DFT results

At the r2SCAN meta-GGA level, cubic ZnS (F-43m) doped with Br on 1.56% of the S sites (4.0×10²⁰ cm⁻³) (periodically repeated neutral dopants, lattice constants fixed at the undoped r2SCAN values, no SOC) (remark: not checked against measurements) shows an EF relative to the CB edge (undoped host, equal number of excess electrons, jellium countercharge) of 0.733 eV.
According to TASK on r2SCAN geometries, Zn2SnO4 (P4122) with W on 6.25% of the Sn sites (7.7×10²⁰ cm⁻³) (periodic array of neutral dopants, at the undoped r2SCAN lattice, no spin-orbit coupling) (remark: not checked against measurements; dopant states pin the Fermi level, so the carrier count is an estimate) has a height of the Fermi level above the conduction band bottom for rigid-band doping of the pure crystal to the same free-electron density of 0.533 eV and a rigid-band DOS at EF of the host at the same n-type carrier concentration of 1e+21 per eV per cm³.
According to HSE06 on r2SCAN geometries, Zn2SnO4 (P4122):Ga_Zn 6.25%, 1.5×10²¹ cm⁻³ (neutral impurity under periodic boundary conditions, site surrounded by 6 O, site-symmetry group 2, cell held at the undoped r2SCAN lattice, without spin-orbit coupling) (remark: not checked against measurements; another form is close in energy, and other methods may prefer it) has an EF relative to the CB edge (undoped host, equal number of excess electrons, jellium countercharge) of 1.439 eV.
At the HSE06 on r2SCAN geometries level, hexagonal InN (P63mc) in which Se substitutes for 2.78% of the N (dopant concentration 8.9×10²⁰ cm⁻³) (periodically repeated neutral dopants, lattice constants fixed at the undoped r2SCAN values, no SOC) (remark: not checked against measurements) shows a height of the Fermi level above the conduction band bottom for rigid-band doping of the pure crystal to the same free-electron density of 1.563 eV and a rigid-band DOS at EF of the host at the same n-type carrier concentration of 1.5e+21 per eV per cm³.
According to TASK on r2SCAN geometries, wurtzite-phase CdS (P6_3mc) with an Br concentration of 5.5×10²⁰ cm⁻³ (2.78% of the S sites) (ordered doping with neutral centers, lattice parameters constrained to undoped r2SCAN+rVV10 values, excluding spin-orbit coupling) (remark: not checked against measurements) has a penetration of the Fermi level into the conduction band of 0.818 eV.
At the TASK on r2SCAN geometries level, cubic BN (F-43m) with Se on 6.25% of the N sites (5.3×10²¹ cm⁻³) (periodic array of neutral dopants, at the undoped r2SCAN lattice, no spin-orbit coupling) (remark: not checked against measurements; the Fermi level is uncertain) shows a penetration of the Fermi level into the conduction band of 1.036 eV.
According to r2SCAN meta-GGA, Ge-doped GaP (F-43m, 6.25% of Ga sites substituted, 1.5×10²¹ cm⁻³) (periodically repeated neutral dopants, lattice constants fixed at the undoped r2SCAN values, no SOC) (remark: not checked against measurements) has a height of the Fermi level above the conduction band bottom for rigid-band doping of the pure crystal to the same free-electron density of 0.309 eV and a rigid-band DOS at EF of the host at the same n-type carrier concentration of 9.7e+21 per eV per cm³.
At the TASK on r2SCAN+rVV10 geometries level, chlorine-doped γ-InSe, R3m, with Cl substituting for 2% of the Se atoms (3.4×10²⁰ /cm³) (bulk layered structure, periodic neutral dopants, site beside 3 In in the upper half of the layer (along z), host r2SCAN+rVV10 lattice, SOC off) (remark: not checked against measurements; the sampled k-points may miss some valleys) shows an EF relative to the CB edge (undoped host, equal number of excess electrons, jellium countercharge) of 0.628 eV.
At the LAK on r2SCAN geometries level, Si3Ge:Bi (P-4m2, [Bi] = 1.9×10²⁰ cm⁻³, 1.56% of Ge sites) (ordered alloy, periodically repeated neutral dopants, lattice constants fixed at the undoped r2SCAN values, no SOC) (remark: not checked against measurements) shows a height of the Fermi level above the conduction band bottom for rigid-band doping of the pure crystal to the same free-electron density of 0.202 eV and a rigid-band DOS at EF of the host at the same n-type carrier concentration of 2.4e+21 per eV per cm³.
According to LAK on r2SCAN geometries, Te-substituted InSb (F-43m, 3.12% Te occupancy on the Sb site, 4.5×10²⁰ cm⁻³) (ordered doping with neutral centers, lattice parameters constrained to undoped r2SCAN+rVV10 values, excluding spin-orbit coupling) (remark: not checked against measurements) has a height of the Fermi level above the conduction band bottom for rigid-band doping of the pure crystal to the same free-electron density of 0.861 eV and a rigid-band DOS at EF of the host at the same n-type carrier concentration of 2.7e+21 per eV per cm³.
According to HSE06 on r2SCAN geometries, Sn-doped GaSb (F-43m, 6.25% of Ga sites substituted, 1.1×10²¹ cm⁻³) (ordered doping with neutral centers, lattice parameters constrained to undoped r2SCAN+rVV10 values, excluding spin-orbit coupling) (remark: not checked against measurements; the sampled k-points may miss some valleys) has an EF relative to the CB edge (undoped host, equal number of excess electrons, jellium countercharge) of 0.612 eV.
At the r2SCAN meta-GGA level, Cl-substituted ZnSe (F-43m, 1.56% Cl occupancy on the Se site, 3.4×10²⁰ cm⁻³) (periodically repeated neutral dopants, lattice constants fixed at the undoped r2SCAN values, no SOC) (remark: not checked against measurements) shows a penetration of the Fermi level into the conduction band of 0.853 eV.